First-principles data

At the an independent-particle absorption spectrum (r2SCAN, shifted to HSE06's gap) level, CdBeS2 (Pna21, #33) (gap: HSE06, wavelength: 589, thickness: 500) shows a computed height of the onset of absorption above the band gap of 0.07 eV, a refractive index at 589 nm of 2.38 and a birefringence at 589 nm of 0.059. According to r2SCAN+U, Ga4V2O9 (C2/m) (gap: own, wavelength: 589, thickness: 30) has a computed height of the onset of absorption above the band gap of 0.12 eV, a computed Kane energy of the transition across the least direct gap of 0.00 eV, a refractive index at 589 nm of 2.06 and a birefringence at 589 nm of 0.069. According to an independent-particle absorption spectrum (r2SCAN, shifted to HSE06's gap), Cu2ZnSiTe3S (Cm) has a computed height of the onset of absorption above the band gap of 0.35 eV, a birefringence at 589 nm of 0.534 and a refractive index at 589 nm of 3.40. According to an independent-particle absorption spectrum (r2SCAN, shifted to HSE06's gap), Be5Te3Se2 (C2, #5) (gap: HSE06, wavelength: 292, thickness: 500) has a computed height of the onset of absorption above the band gap of 1.20 eV, a refractive index at 292 nm of 3.37 and a birefringence at 292 nm of 0.023. According to an independent-particle absorption spectrum (r2SCAN, shifted to HSE06's gap), AgIn3Sb2Te2 (P-4m2, #115) has a computed height of the onset of absorption above the band gap of 0.09 eV, a birefringence at 589 nm of 0.066 and a refractive index at 589 nm of 3.85. According to an independent-particle absorption spectrum (r2SCAN, shifted to G0W0's gap), warwickite-type MgScO(BO3) (gap: G0W0, wavelength: 589, thickness: 500) has a computed height of the onset of absorption above the band gap of 0.12 eV, a refractive index at 589 nm of 1.72 and a birefringence at 589 nm of 0.015. According to an independent-particle absorption spectrum (r2SCAN+rVV10, shifted to HSE06's gap), In4AsP3 (Amm2) has a computed height of the onset of absorption above the band gap of 0.07 eV. According to an independent-particle absorption spectrum (r2SCAN+D4, shifted to HSE06's gap), CdSb4Te7 (P-3m1, #164) has a computed height of the onset of absorption above the band gap of 0.21 eV, a birefringence at 589 nm of 0.881 and a refractive index at 589 nm of 5.50. At the an independent-particle absorption spectrum (r2SCAN, shifted to HSE06's gap) level, Ba2WO5 (Pnma, #62) (gap: HSE06, wavelength: 589, thickness: 500) shows a computed height of the onset of absorption above the band gap of 0.08 eV, a refractive index at 589 nm of 2.12 and a birefringence at 589 nm of 0.037. At the an independent-particle absorption spectrum (r2SCAN, shifted to HSE06's gap) level, SrGeTeO6 (P312, #149) shows a computed height of the onset of absorption above the band gap of 0.40 eV, a birefringence at 589 nm of 0.047 and a refractive index at 589 nm of 1.79. According to an independent-particle absorption spectrum (r2SCAN, shifted to HSE06's gap), Cu2MoO5 (C2/m, #12) has a computed height of the onset of absorption above the band gap of 0.11 eV, a birefringence at 589 nm of 0.079 and a refractive index at 589 nm of 2.24. At the r2SCAN level, CdGa4As4S (Cm, #8) (gap: own, wavelength: 589, thickness: 500) shows a computed height of the onset of absorption above the band gap of 0.12 eV, a computed Kane energy of the transition across the least direct gap of 5.19 eV, a refractive index at 589 nm of 3.48 and a birefringence at 589 nm of 0.045.